formula & symmetry & system & method & result \\
\hline
YNi$_4$B & #191 & uniaxial [11$\bar{2}$0] strain of -1.5% & PET-OMAD-S (machine-learned potential) & average volume per atom 11.9 Å³ per atom \\
ordered Mg$_{0.5}$Hg$_{0.5}$Se & #160 & (0001) biaxial strain, ε$_∥$ = +1.6%, ε$_⊥$ = 0 & HSE06@PBE & calculated smallest direct gap 0.873 eV \\